* monoclinic hafnium oxide, Ta-C pair (Ta_Hf–C_O), charge -1, on the O site with 4 Hf at 2.14 to 2.25 Å, atom: Hf with 6 O at 2.06 to 2.28 Å and 1 C at 2.17 Å, 2.2 Å from the defect: DFT (r2SCAN) Bader charge of Hf (ground state) 2.53 e, change in the Bader charge of Hf (from the perfect crystal) -0.12 e